Computed values

gaseous PtCl3⁻, singlet, anion of: platinum trichloride by ωB97X-D3(BJ) => shortest centre–ligand Pt–Cl bond distance 2.220 Å, longest center-to-ligand Pt–Cl distance 2.286 Å, smallest angle between two Pt–Cl bonds at the same Pt atom 96 °, ∠(Cl–Pt–Cl)_max 168 °